Task: estimate the B3LYP-D4/C-PCM result for the first transition state for Si-N bond cleavage by F⁻ in the SiCN cluster model Si(CH₂SiH₃)(OH)₂-NHSiH₃ in water (3 further explicit waters, etchant at 1 mol/L, associative path; at this point: Si-F forms).
Answer: Si-N bond distance (bond to the leaving group) 1.732 Å, imaginary-mode frequency ν_i (magnitude) 121 1/cm, Si···F distance for the bond being formed 2.171 Å and angle between the incoming and leaving groups at the reaction center 82 deg

Q: What does r2SCAN meta-GGA give for cubic calcium difluoride (#225) (fluorite structure, uniaxial tension along [100], all other stress components relaxed) (remark: past the first instability in r2SCAN)?
A: The strain energy at 57.5% tensile strain is 1354.9 meV/atom and the strain energy at 60% tensile strain is 1444.2 meV/atom.

Q: What does RPBE ΔSCF on r2SCAN+rVV10 geometries give for a C atom (bonded to 2 C and N) of intact adsorbed aniline on bare Al(111) (coverage 0.91 per nm²) (remark: its lab check passed, but had no case like this)?
A: The C 1s BE (vs. E_F, one-point calibration to experiment) is 285.97 eV.

Q: What does r2SCAN on r2SCAN+rVV10 geometries give for a surface O atom (bonded to Ga, Zn and In, and to Ga of the adsorbate; 1.7 Å below the adsorbate-free surface's top heavy atom) beside intact adsorbed GaCl3 on bare non-crystalline InGaZnO₄ (adsorbed at an areal density of 0.86/nm²) (remark: one small patch, and a learned potential made the glass; partly dissociated, with a bond stretched by over 18%)?
A: The Bader charge on O in the ground state is -1.29 e and the atoms-in-molecules (AIM) charge on O with the core vacancy present and its charge counted is -0.81 e.

Task: estimate the ωB97M-V//PBE0-D3(BJ) result for the gas-phase reaction Al(Me-amd)(CH3)2 → Al(CH3NC(CH2)NCH3)(CH3) + CH4 (Me-amd: N,N'-dimethylacetamidinate) (remark: this method missed its lab check on main-group barriers).
Answer: activation enthalpy ΔH‡ at 298 K, one step 252.4 kJ mol⁻¹

Task: estimate the r2SCAN+rVV10 result for Co6 cluster adsorbed on the bare TiN(111) surface with Ti termination (most stable cluster geometry obtained, surface reaction not included) (remark: this method missed its lab check; the slab's magnetism may be an artefact; a cluster changed between flat and heaped in this method; the reference is hcp Co, though this method puts fcc lower).
Answer: E/atom above the bulk metal 0.31 eV

Task: estimate the rev-vdW-DF2//r2SCAN+rVV10 result for the reaction HfCp(NMe2)3 → Hf(C5H5)(NMe2)2* + NMe2* (HfCp(NMe2)3 = (cyclopentadienyl)tris(dimethylamido)hafnium) at a full inhibitor layer of methanesulfonic acid (bound by MeSO3H → CH3SO3* + ½ H2; 5.4 per nm²) on clean Cu(111) surface (1.48 nm² supercell) (remark: not checked against measurements; a surface atom is drawn up, over an unknown barrier; includes a rearrangement of the surface; the inhibitors move aside, over an unknown barrier; the reference layer relaxed to a lower form).
Answer: reaction energy to the adsorbed products, relative to the separated reactants 0.31 eV

Q: What does r2SCAN + SOC + Boltzmann transport with a constant mean free path give for Heusler LuNi2Sn (Fm-3m) (r2SCAN structure) (remark: the same calculation in r2SCAN missed its lab check)?
A: The ordinary low-field Hall coefficient R_H at 295 K (negative for electrons) is 1.71 ×10⁻¹⁰ m³/C.

Task: estimate the HSE06 hybrid DFT result for BaIrIn4 (Pmma) (r2SCAN structure, axes b < c < a).
Answer: specific Sharvin conductance, (001) plane 0.201 ×10¹⁵ S/m², specific Sharvin conductance, (100) plane 0.240 ×10¹⁵ S/m², specific Sharvin conductance, (010) plane 0.311 ×10¹⁵ S/m², specific Sharvin conductance, (110) plane 0.306 ×10¹⁵ S/m², specific Sharvin conductance, (101) plane 0.235 ×10¹⁵ S/m² and specific Sharvin conductance, (011) plane 0.300 ×10¹⁵ S/m²

Q: What does ωB97M-V//ωB97X-D3(BJ) give for gaseous Ru(cod)(CO) (name: carbonyl(1,5-cyclooctadiene)ruthenium) (remark: not checked against measurements)?
A: The vertical ionization energy is 6.68 eV, the adiabatic ionization energy is 6.09 eV, the vertical EA is 0.47 eV, the EA (adiabatic) is 0.82 eV and the anion vertical detachment energy is 1.16 eV.

Task: estimate the r2SCAN+rVV10//rev-vdW-DF2 result for atomic Cl adsorbed on Si-terminated ZrSi2(021) (axes c < a < b) (remark: the same calculation in rev-vdW-DF2 missed its lab check on binding energies).
Answer: Gibbs free energy change on adsorption (harmonic) at 200 °C and 10 Pa -3.03 eV, Gibbs free energy change on adsorption (harmonic) at 300 °C and 10 Pa -2.82 eV and Gibbs free energy change on adsorption (harmonic) at 400 °C and 10 Pa -2.62 eV

Task: estimate the HSE06 hybrid DFT result for Ti on Hf's site in HfZrO4 (Pc) (polar orthorhombic phase, Hf and Zr in alternate (001) planes, charge -2, spin 1, about C1 symmetry, nucleus: Zr with 7 O at 2.05 to 2.34 Å, 3.38 Å from the atom with the most spin) (remark: hardly checked against measurements for such a metal; the isotropic part is numerically unsure by about 3 MHz; the isotropic part lacks core polarization).
Answer: ⁹¹Zr isotropic hyperfine coupling constant 1.49 MHz